[r2SCAN+D3(BJ)-ATM] BaMo₃Se₃(0001) slab in P6₃/m, 11.2 Å thick film: work function φ = 3.13 eV